Calculated properties

a parallel-plate capacitor of wurtzite-type Al0.67Sc0.33N(0001) with both Al(111) plates grounded (t_FE = 10 cation layers, ordered alloy (minority-cation zigzag chains), Al (fcc) strained to the FE, abrupt interfaces, single domain) was studied in r2SCAN+rVV10 (remark: not checked against measurements; an electrode reconstructed), where its P_⊥ (E = 0, mid-film structure, vs. layered hexagonal) equals 107.5 μC cm⁻², its electric displacement field at the center of the film equals 107.8 μC cm⁻² and its out-of-plane strain at the film center relative to bulk with the same in-plane lattice parameters equals 0.2 %.